When PtAgHg3Cu3 (space group Pmmm) is calculated with SevenNet-0 (machine-learned potential) (remark: doubtful: the cell and its end members may not have kept one structure), the mixing energy relative to PtHg$_{4}$Cu$_{3}$ and PtAg$_{4}$Cu$_{3}$ in the Pmmm structure is -7.127 meV per atom. We ran r²SCAN-L on the Pt-Ag-Hg-Cu compound PtAg$_{2}$Hg$_{2}$Cu$_{3}$ (space group Pmmm) (remark: doubtful: it includes the strain energy of another functional's geometry) and found that its mixing energy relative to PtHg$_{4}$Cu$_{3}$ and PtAg$_{4}$Cu$_{3}$ in the Pmmm structure is -23.28 meV per atom.